Calculated properties

Calculations on Ba₅Sn₂As in No. 140 with r2SCAN meta-GGA yield a saturation magnetization of 0.035 T and a spin polarisation at the Fermi level of 68 %.

Calculations on HfTi₂Pd₂ in No. 139 with r2SCAN meta-GGA yield a saturation magnetization of 0.041 T and a spin polarisation at the Fermi level of -7 %.

With r2SCAN+rVV10, we obtain for C₁₆H₁₂NiO₁₂ in No. 2 a saturation magnetization of 0.064 T.

Calculations on GdY₂Pd₃In₃ in No. 38 with r2SCAN meta-GGA yield a saturation magnetization of 0.45 T and a spin polarisation at the Fermi level of -5 %.

With r2SCAN+U, we obtain for LiCuCrF₆ in No. 15 a saturation magnetization of 0.25 T.

With r2SCAN+U, we obtain for MnAm₂SbO₇ in No. 74 a saturation magnetization of 1.32 T and a spin polarisation at the Fermi level of 100 %.

Calculations on AmTc2O8 in P-3m1 with r2SCAN+rVV10 yield a saturation magnetization of 0.48 T and a spin polarisation at the Fermi level of 100 %.

Calculations on Ca4Th3PuN8 in R-3m with r2SCAN meta-GGA yield a saturation magnetization of 0.18 T.

Calculations on CaLaGa in Cmcm with r2SCAN meta-GGA yield a saturation magnetization of 0.013 T and a spin polarisation at the Fermi level of 65 %.

With r2SCAN+U, we obtain for SrWF₆ in No. 148 a saturation magnetization of 0.17 T.

Calculations on Fe₂Co in No. 164 with r2SCAN meta-GGA yield a saturation magnetization of 2.45 T and a spin polarisation at the Fermi level of -32 %. In the lab, Fe2Co (phase not stated) shows a saturation magnetisation of 2.43 T (298 K, saturation induction, approximate composition).

With r2SCAN meta-GGA, we obtain for LaYAg₂ in No. 123 a saturation magnetization of 0.013 T and a spin polarisation at the Fermi level of 10 %.

With r2SCAN meta-GGA, we obtain for SrLaAg₃ in No. 63 a saturation magnetization of 0.037 T and a spin polarisation at the Fermi level of 15 %.

Calculations on Sr₄Ca₃Zn₂ in No. 12 with r2SCAN meta-GGA yield a saturation magnetization of 0.018 T and a spin polarisation at the Fermi level of -18 %.

With r2SCAN meta-GGA, we obtain for Rb₄Pa₃Si₄O₁₇ in No. 12 a saturation magnetization of 0.024 T and a spin polarisation at the Fermi level of 100 %.

Calculations on K2Be2F7 in C2/m with r2SCAN meta-GGA yield a saturation magnetization of 0.078 T and a spin polarisation at the Fermi level of -100 %.

With r2SCAN meta-GGA, we obtain for Ni₉Ga₂Te in No. 123 a saturation magnetization of 0.16 T and a spin polarisation at the Fermi level of -39 %.

With r2SCAN meta-GGA, we obtain for Pd₂PtAu in No. 166 a saturation magnetization of 0.18 T and a spin polarisation at the Fermi level of -43 %.

Calculations on Ra₃AlO₅ in No. 140 with r2SCAN meta-GGA yield a saturation magnetization of 0.071 T and a spin polarisation at the Fermi level of -100 %.

With r2SCAN+U, we obtain for K₂MnNb₆Cl₁₈ in No. 148 a saturation magnetization of 0.093 T.

With r2SCAN meta-GGA, we obtain for Fe5Pd6Pt in Immm a saturation magnetization of 1.29 T and a spin polarisation at the Fermi level of -52 %.

With r2SCAN+rVV10, we obtain for K₂LiPa₃S₈ in No. 8 a saturation magnetization of 0.057 T and a spin polarisation at the Fermi level of 100 %.

Calculations on CoIr₃ in No. 194 with r2SCAN meta-GGA yield a saturation magnetization of 0.73 T and a spin polarisation at the Fermi level of -14 %.

Calculations on La₈Sn₃Bi₃ in No. 5 with r2SCAN+rVV10 yield a saturation magnetization of 0.061 T and a spin polarisation at the Fermi level of 36 %.